Crystal	Space group	expt.	Theory	Remark	Longitudinal speed of sound in a polycrystal [km/s]	Transverse speed of sound in a polycrystal [km/s]	Elastic Debye temperature [K]
rock-salt HfN	Fm-3m, no. 225	Debye temperature 421 K (B1, calorimetric, computed per mole of metal atoms, not per mole of all atoms, low-temperature specific heat)	CHGNet 0.3.0 (machine-learned potential)	-	4.738	1.810	269.8
Mg4La4Zn3CdIn4	P-43m	-	PET-OMat-S (machine-learned potential)	-	3.681	1.938	219.6
Ca3CoO	Pm-3m, no. 221	-	PET-OMat-S (machine-learned potential)	-	5.230	3.117	365.5
Pd6CoAl2	Fmmm, no. 69	-	DFT-PBEsol	not the ground state	5.053	2.314	323.2
Co3GaC	Pm-3m, no. 221	-	DFT-HSE06	-	6.913	3.580	555.6
BaFePtP2	F222, no. 22	-	DFT-PBEsol	-	3.997	2.216	275.5
Pd3Cd	Pm-3m	-	PET-MAD-S 1.6 (machine-learned potential)	-	4.109	1.792	240.0
Ga2AlAs3	C222, no. 21	-	DFT-r2SCAN	-	5.353	3.139	365.3
AlB2-type CrB2	-	Debye temperature 726 K	DFT-r2SCAN	-	9.878	6.148	1015
TiPtPb	F-43m, no. 216	-	PET-OMAD-S (machine-learned potential)	-	3.982	1.907	233.5
TiTaCr4	F-43m, no. 216	-	SevenNet-0 (machine-learned potential)	-	5.565	1.975	279.2
antiperovskite Mn4N	Pm-3m	-	SevenNet-l3i5 (machine-learned potential)	-	6.299	3.440	521.7
PuGe2	P6/mmm, no. 191	-	DFT-PBEsol	not the ground state	3.204	1.526	187.6
TiNi4Au	F-43m, no. 216	-	MACE-MPA-0 (machine-learned potential)	-	5.367	2.736	390.7
IrPd3	Pm-3m	-	PET-OMat-S (machine-learned potential)	-	4.506	2.261	306.2
CrCo3	Pm-3m, no. 221	-	MACE-MPA-0 (machine-learned potential)	-	6.457	3.760	559.2
ScPd2	Fd-3m, no. 227	-	DFT-PBEsol	-	5.235	2.643	344.6
Mg6TiSe8	Fm-3m, no. 225	-	SevenNet-l3i5 (machine-learned potential)	-	4.618	2.545	301.8
Cu3Au-type ZrIr3	-	-	SevenNet-l3i5 (machine-learned potential)	-	4.846	2.431	323.3
Ba2CdSeO6	Fm-3m	-	vdW-DF3-opt2	-	5.521	3.070	423.7
Cs3SF	Pm-3m	-	SevenNet-l3i5 (machine-learned potential)	-	2.578	1.355	135.3
WN	P63mc, no. 186	-	DFT-PBEsol	-	5.452	2.313	344.4
RuNi3Cu4	Cmm2, no. 35	-	DFT-PBEsol	-	5.645	2.820	419.9
Fe3MnPtNi7	Pmmm, no. 47	-	DFT-r2SCAN	-	5.687	3.046	446.7